Within r²SCAN+U, orthorhombic K2UBr5 (Pnma, #62) is found to have an electron density-of-states effective mass of 4.4 m_0, an effective DOS N_c (T = 300 K) of 2.3e+20 cm⁻³, a splitting between the lowest CB and the next like-spin CB of 0.00 eV, a separation between E_c↑ and E_c↓ of 0.71 eV, a hole mass of 35 m_0 and a m_h* (DOS) of 16 m_0. Within r²SCAN+U, triclinic TiV3Sb2(PO4)6 (P1, #1) is found to have an electron density-of-states effective mass of 9.1 m_0, an effective DOS N_c (T = 300 K) of 6.9e+20 cm⁻³, a splitting between the lowest CB and the next like-spin CB of 0.01 eV, a separation between E_c↑ and E_c↓ of 0.87 eV, a m_h* (DOS) of 10 m_0 and an effective DOS N_v (T = 300 K) of 8.3e+20 cm⁻³. monoclinic Na2TbHoS4 (P2/m, #10) was studied in r2SCAN meta-GGA, where its electron density-of-states effective mass equals 1.2 m_0, its effective DOS N_c (T = 300 K) equals 3.2e+19 cm⁻³, its energy offset of the second conduction band from the first equals 0.01 eV, its hole mass equals 1.0 m_0, its m_h* (DOS) equals 2.0 m_0 and its effective DOS N_v (T = 300 K) equals 7.2e+19 cm⁻³. monoclinic Rb2BeO2 (P2_1/c, #14) was studied in r2SCAN meta-GGA, where its electron density-of-states effective mass equals 0.42 m_0, its effective DOS N_c (T = 300 K) equals 6.9e+18 cm⁻³, its energy offset of the second conduction band from the first equals 1.75 eV, its hole mass equals 8.4 m_0, its m_h* (DOS) equals 12 m_0 and its effective DOS N_v (T = 300 K) equals 1e+21 cm⁻³. C11H16O6 (P21) was studied in r²SCAN+rVV10, where its electron density-of-states effective mass equals 4.3 m_0, its effective DOS N_c (T = 300 K) equals 2.2e+20 cm⁻³, its energy offset of the second conduction band from the first equals 0.20 eV, its hole mass equals 6.5 m_0, its m_h* (DOS) equals 7.4 m_0 and its effective DOS N_v (T = 300 K) equals 5.1e+20 cm⁻³. monoclinic C13H23BN2 (P2_1, #4) was studied in r²SCAN+rVV10, where its electron density-of-states effective mass equals 5.1 m_0, its effective DOS N_c (T = 300 K) equals 2.9e+20 cm⁻³, its energy offset of the second conduction band from the first equals 0.13 eV, its hole mass equals 13 m_0, its m_h* (DOS) equals 8.7 m_0 and its effective DOS N_v (T = 300 K) equals 6.4e+20 cm⁻³. tetragonal Ge3O4 (P4_2/mbc, #135) was studied in r2SCAN meta-GGA, where its electron density-of-states effective mass equals 0.38 m_0, its effective DOS N_c (T = 300 K) equals 5.9e+18 cm⁻³, its energy offset of the second conduction band from the first equals 0.15 eV, its hole mass equals 2.1 m_0, its m_h* (DOS) equals 5.3 m_0 and its effective DOS N_v (T = 300 K) equals 3.1e+20 cm⁻³. Within r2SCAN meta-GGA, orthorhombic La2AgGaS5 (Cmc2_1, #36) is found to have an electron density-of-states effective mass of 1.3 m_0, an effective DOS N_c (T = 300 K) of 3.7e+19 cm⁻³, an energy offset of the second conduction band from the first of 0.15 eV, a hole mass of 3.0 m_0, a m_h* (DOS) of 7.7 m_0 and an effective DOS N_v (T = 300 K) of 5.4e+20 cm⁻³. Within r²SCAN+U, rhombohedral HgMn3O7 (R-3, #148) is found to have an electron density-of-states effective mass of 3.3 m_0, an effective DOS N_c (T = 300 K) of 1.5e+20 cm⁻³, a splitting between the lowest CB and the next like-spin CB of 0.11 eV, a separation between E_c↑ and E_c↓ of 0.78 eV, a hole mass of 10 m_0 and a m_h* (DOS) of 11 m_0. Within r²SCAN+U, trigonal RbCrMo2O8 (P-3, #147) is found to have an electron density-of-states effective mass of 2.7 m_0, an effective DOS N_c (T = 300 K) of 1.1e+20 cm⁻³, a splitting between the lowest CB and the next like-spin CB of 0.00 eV, a separation between E_c↑ and E_c↓ of 0.07 eV, a hole mass of 4.7 m_0 and a m_h* (DOS) of 7.0 m_0. orthorhombic Ba2SrTe3 (Immm, #71) was studied in r²SCAN+rVV10, where its electron density-of-states effective mass equals 0.89 m_0, its effective DOS N_c (T = 300 K) equals 2.1e+19 cm⁻³, its energy offset of the second conduction band from the first equals 0.43 eV, its hole mass equals 0.67 m_0, its m_h* (DOS) equals 1.4 m_0 and its effective DOS N_v (T = 300 K) equals 4e+19 cm⁻³. Within r2SCAN meta-GGA, rhombohedral SrAl2O(BO3)2 (R32, #155) is found to have an electron density-of-states effective mass of 0.54 m_0, an effective DOS N_c (T = 300 K) of 1e+19 cm⁻³, an energy offset of the second conduction band from the first of 1.88 eV, a hole mass of 8.0 m_0, a m_h* (DOS) of 20 m_0 and an effective DOS N_v (T = 300 K) of 2.2e+21 cm⁻³.